Computed values

crystal, space group, method, average Bader volume of Na [Å^3], average Bader volume of Mg [Å^3], average Bader volume of Mo [Å^3], average Bader volume of O [Å^3]
MoMg2Na3O6, "C2/m, monoclinic", r²SCAN+U, 7.7, 4.6, 9.4, 14.7